DFT results

* wurtzite AlN (P63mc), Na on Al's site, charge +1, spin 3/2, about C3v symmetry, nucleus: N with 3 Al at 1.88 to 1.91 Å and 1 Na at 2.19 Å, with the most spin, mean of 3 alike: r²SCAN on HSE06 geometries (remark: in a test radical the isotropic part was over 25% off the all-electron value) isotropic ¹⁴N hyperfine coupling a 12.8 MHz, axial ¹⁴N hyperfine coupling b (A∥ = a + 2b) 10.9 MHz
* hexagonal BN, B<sub>N</sub>-B<sub>N</sub>, at the measured lattice, charge -1, spin 1/2, about Cs symmetry, nucleus: N with 3 B at 1.38 to 1.43 Å, 2.53 Å from the atom with the most spin: HSE06 isotropic ¹⁴N hyperfine coupling a -1.39 MHz, axial ¹⁴N hyperfine coupling b (A∥ = a + 2b) -0.35 MHz, quadrupole coupling eQVzz/h of ¹⁴N 0.95 MHz, field-gradient asymmetry η 0.56, net spin on the atom (in its Voronoi cell) -0.003 electrons, net s spin on the atom (in its PAW sphere) -0.001 electrons
* β-N<sub>4</sub>Si<sub>3</sub>, Al<sub>Si</sub>-Mg<sub>Si</sub>, charge 0, spin 1/2, about C1 symmetry, nucleus: N with 3 Si at 1.72 to 1.74 Å, 2.75 Å from the atom with the most spin, mean of 2 alike: DD-PBE0 on HSE06 geometries isotropic ¹⁴N hyperfine coupling a 2.40 MHz, axial ¹⁴N hyperfine coupling b (A∥ = a + 2b) 1.63 MHz, quadrupole coupling eQVzz/h of ¹⁴N -2.22 MHz, net spin on the atom (in its Voronoi cell) 0.026 electrons
* wurtzite GaN (P6<sub>3</sub>mc, no. 186), Sc<sub>Ga</sub>-N<sub>i</sub>, charge +2, spin 1/2, about Cs symmetry, nucleus: N with 1 N at 1.18 Å, 1 Ga at 2.04 Å and 1 Sc at 2.37 Å, part of the defect and with the most spin, mean of 2 alike: r²SCAN on HSE06 geometries (remark: in a test radical the isotropic part was over 25% off the all-electron value) isotropic ¹⁴N hyperfine coupling a 19.9 MHz, axial ¹⁴N hyperfine coupling b (A∥ = a + 2b) 20.9 MHz
* Si2N2O (Cmc21), Cr on Si's site, charge 0, spin 1, about C1 symmetry, nucleus: N with 2 Si at 1.71 to 1.72 Å and 1 Cr at 1.82 Å, 1.82 Å from the atom with the most spin: r²SCAN on HSE06 geometries (remark: in a test radical the isotropic part was over 25% off the all-electron value) isotropic ¹⁴N hyperfine coupling a -4.30 MHz, axial ¹⁴N hyperfine coupling b (A∥ = a + 2b) -0.51 MHz